r²SCAN run on Zr at an Pd site in a-Pd80Si20, site average (remark: a learned potential made the glass) finished: QTAIM charge of Zr = 1.80 e, Bader region volume of the Zr atom = 12.4 Å3, μ(Zr) = 0 Bohr magnetons, distance between Zr and the closest atom = 2.65 Å
r²SCAN on r²SCAN+rVV10 geometries run on bare monoclinic ZrO2(-111), surface Zr atom (bonded to 6 O, and to Br of the adsorbate; 0.8 Å below the adsorbate-free surface's top heavy atom) beside reacted Br2 (split into Br (on Zr) and Br (on O and Zr)), coverage 0.75 per nm² (remark: other products may be lower) finished: ground-state QTAIM charge of Zr = 2.64 e, QTAIM charge of Zr in the presence of the core hole, including the hole's charge = 2.67 e
r²SCAN run on additional zirconium atom in the amorphous W39Si23N38 matrix, relaxed from the largest voids, site-averaged (remark: a learned potential made the glass) finished: Bader partial charge of zirconium at rest, not at the saddle point = 1.97 e, VB(Zr), relaxed site = 12.5 Å3, μ(Zr) at the equilibrium site = 0 Bohr magnetons, dNN of Zr at its relaxed site = 2.14 Å
r²SCAN on r²SCAN+rVV10 geometries run on bare, unpassivated (-111) surface of the monoclinic polymorph of HfO2, Zr atom (in Cl3Zr; bonded to 3 Cl, and to 2 O of the surface) of the adsorbed product of the step ZrCl4 → ZrCl3* + Cl*, adsorption density 0.76 nm⁻² (remark: the product may have lower forms) finished: ground-state QTAIM charge of Zr = 2.45 e, QTAIM charge of Zr in the presence of the core hole, including the hole's charge = 2.41 e, screening electrons gained by the adsorbate with the core hole (Bader count, which overstates charge transfer) = 0.47